Computed values

Crystal, Case, Theory, Remark, Result
gaseous LaH(tBu), name: (tert-butyl)hydridolanthanum, ωB97M-V//ωB97X-D3(BJ), not checked against measurements, adiabatic IE with rearrangement upon ionization 4.74 eV
gaseous WF5(NiPr2), name: (diisopropylamido)pentafluorotungsten, ωB97M-V//ωB97X-D3(BJ), not checked against measurements; the ion is at best metastable, ionization energy (adiabatic) 8.87 eV
gaseous Ag(dmae), name: (2-dimethylaminoethoxo)silver, r²SCAN-D4//ωB97X-D3(BJ), not checked against measurements; the ion is at best metastable, ionization energy (adiabatic) 7.12 eV
gaseous TeH(OtBu), name: (tert-butoxo)hydridotellurium, CCSD(T)//ωB97X-D3(BJ), not checked against measurements; the ion is at best metastable, ionization energy (adiabatic) 7.99 eV